Computed values

With MS-PBEl, we obtain for the (100) surface of Ba2MgBi2 [Cmc21] (5.0 Å film) (remark: doubtful: it includes the strain energy of another functional's geometry) a surface energy of 0.48 J/m².
Calculations on Sc4Hf5ZrCo4 [P1] with HSE12 (remark: doubtful: it includes the strain energy of another functional's geometry) yield an energy of mixing from Sc2Zr3Co2 and Sc2Hf3Co2 in the C2/m structure of 0.947 meV/atom.
Calculations on Mg2CdHgZn2Te6 [C2] with r²SCAN yield a volume of 32.5 Å³ per atom.
Calculations on the (11-20) surface of Ba2NiZn [R3m] (6.5 Å film) with HSE (remark: doubtful: it includes the strain energy of another functional's geometry) yield a surface energy of 0.47 J/m².
With GGA-PBEsol, we obtain for a film with its surfaces parallel to the (110) planes of MnNi3Ga (about 8 Å thick (on the ordered crystal's own axes)) a magnetic moment of 0.78 μB per atom.
With r²SCAN, we obtain for a neutral H interstitial in In5Sn2 [C2/m] (28-atom cell) a largest shift of a host atom of 0.656 Å.
Calculations on MgNiO3 [Pnma] with PBEsol+DMFT yield a largest lasting moment of a d shell in the paramagnet of 0.000 μB and a largest instantaneous moment of a d shell of 1.206 μB.
With r²SCAN, we obtain for platinum replacing iridium in RhIrB2O6 [R-3] (1 in 4) a substitution energy of 1.53 eV.